First-principles data

Ag at the Σ7(321)[-111] symmetric tilt GB in fcc Rh, 1.23 solute atoms per nm² by RPBE (remark: the same calculation in r2SCAN missed its lab check) → strongest-binding-site segregation energy, relative to the most stable site in bulk Rh (negative if bound) -0.29 eV